First-principles data

Calculations on Ga₂SiTe [No. 122] (uniaxial [001] strain of +2%) with DFT-LDA yield a calculated band-gap energy of 0.62 eV.
With optB88-vdW, we obtain for Y4AsBiSb2 [Cmmm] a calculated band-gap energy of 0.00 eV.
Calculations on Ni₄SnSiO₈ [No. 216] (P = 2 GPa) with DFT (PBEsol) yield an average volume per atom of 10.0 Å³ per atom.
With HSE06 hybrid DFT, we obtain for In₅GaP₄Sb₂ [No. 21] a formation energy from the elements of -0.26 eV per atom.